Computed values

formula, space group, theory, b-axis hole effective mass [m_e], effective mass of holes in the a direction [m_e], mh* (∥ c) [m_e]
Eu3GdV4O16, C222, DFT-r2SCAN, 8.8, 11, 22